Calculated properties

## SiF₄(ads) → SiF₃(ads) + F(ads) on NbSi₂(101̄2) (Si termination, Cl precoverage 5.2 nm⁻²), simulation cell of 1.53 nm² in the surface plane
optB88-vdW//rev-vdW-DF2 results
remark: the same calculation in rev-vdW-DF2 missed its lab check on clean surfaces' barriers
activation energy from the adsorbed reactant: 1.13 eV
reverse reaction barrier with respect to separately adsorbed products: 1.44 eV
ETS relative to the gas-phase reactant: 0.79 eV
ΔΔE_TS (covered − clean, each vs. gas phase): 0.44 eV

## amorphous InZnO_x (In/Zn = 2/1), O atom (bonded to 4 In; 3.16 Å from the defect) at interstitial H (charge -1; as a hydroxyl; nearest metals Zn at 2.4 Å, Zn at 2.6 Å, In at 2.7 Å, In at 2.8 Å and In at 2.8 Å)
r²SCAN results
remark: not checked against measurements; a learned potential made the glass; it may ionize in a larger cell; metals trap two of the electrons, and in HSE06 such forms are almost never as stable as charge +1; without the cell's charged background, about 0.2 eV higher per unit of positive charge; with the core hole its sign may differ
initial-state O 1s core-level shift (CLS) from the mean O binding energy in the defect-free film: 0.60 eV
O 1s BE shift (initial state only, same atom, defective minus pristine): 0.03 eV

## Si₂H₆(a) → SiH₃SiH₂(a) + H(a) on the Ir(211) surface with a preadsorbed fluorine density of 12.8 atoms/nm², simulation cell of 1.09 nm² in the surface plane
rev-vdW-DF2 results
remark: this method missed its lab check on clean surfaces' barriers; the layer rearranges into a higher form than its reference, and a lower one may exist; a pose with a barely broken bond is lower; an adsorbed state may be short-lived; it may split as it lands; the barrier may be too low, as DFT didn't follow the whole path; an earlier saddle may be higher
activation energy from the adsorbed reactant: 0.23 eV

## α-Ga2O3 (R-3c) with Ti on 3.12% of the Ga sites (1.3×10²¹ cm⁻³), periodic array of neutral dopants, at the undoped r2SCAN lattice, site symmetry 1, no spin-orbit coupling
HSE06 on r2SCAN geometries results
remark: not checked against measurements; another form is close in energy, and other methods may prefer it
calculated average energy of the spin-majority Ti d gap state, referenced to the valence-band maximum: 3.36 eV
calculated bottom of the majority-spin titanium d band inside the band gap above the valence-band edge: 3.36 eV
calculated top of the majority-spin Ti d impurity band in the band gap, measured from the valence band maximum: 3.37 eV
filling of the majority-spin Ti d level in the gap: 100 %
fraction on Ti of the majority-spin Ti d level in the gap: 86 %

## hydroxylated wurtzite ZnO(0001), with 5.6 bridging OH per nm², surface Zn atom (bonded to 3 O, and to O of the adsorbate; 1.4 Å below the adsorbate-free surface's top heavy atom) beside the adsorbed product of the step O-GaMe2* + H2O → O-GaMe(OH)* + CH4 (earlier: GaMe3 binds at O-H and loses Me as CH4), coverage 0.92 per nm²
r2SCAN+rVV10 results
remark: the slab has an unscreened polarization field; the product may have lower forms
shortest Zn–O bond: 1.93 angstrom
largest bond length d(Zn–O): 1.97 angstrom
substrate–adsorbate bond distance d(Zn–O): 2.01 angstrom

## gaseous InMe2(NC4H8), name: dimethyl(pyrrolidino)indium
G0W0@ωB97X-D3(BJ)//ωB97X-D3(BJ) results
remark: not checked against measurements
ionisation energy of occupied level 14, counted from the highest, degenerate levels grouped: 21.5 eV
ionisation energy of occupied level 15, counted from the highest, degenerate levels grouped: 22.7 eV
ionisation energy of occupied level 16, counted from the highest, degenerate levels grouped: 23.0 eV
ionisation energy of occupied level 17, counted from the highest, degenerate levels grouped: 23.7 eV
ionisation energy of occupied level 18, counted from the highest, degenerate levels grouped: 23.8 eV
ionisation energy of occupied level 19, counted from the highest, degenerate levels grouped: 24.0 eV

## HfSiO₄ (hafnium silicate) (I4₁/amd), Co atom occupying a Hf lattice site, charge -3, spin 1, about C2v symmetry, nucleus: O with 1 Si at 1.63 Å and 2 Hf at 2.05 to 2.38 Å, 4.57 Å from the atom with the most spin, mean of 2 alike
HSE06 results
¹⁷O hyperfine coupling (Axx + Ayy + Azz)/3: -1.34 MHz
axial component of the ¹⁷O hyperfine tensor, (A∥ − A_iso)/2: -0.20 MHz
e²qQ/h for ¹⁷O: -2.92 MHz
EFG asymmetry parameter η: 0.53
spin-up minus spin-down electron count in the atom's Voronoi cell: 0.001 electrons
PAW-sphere p spin population of the atom: 0.001 electrons

## amorphous In₂O₃ with an amorphous HfO₂ overlayer, O atom (bonded to 4 In at 2.09 to 2.30 Å; 3.8 Å from the defect's centre; 4.8 Å into the amorphous In2O3 from the interface) at an O vacancy (charge +2; 2.6 Å into the amorphous In2O3 from the interface) in a stack
HSE06 ΔSCF results
remark: atoms' shifts narrowly missed their lab check; one small model of the interface; includes a wider rearrangement of the stack
ΔBE (O 1s, same atom, with defect minus without): 1.00 eV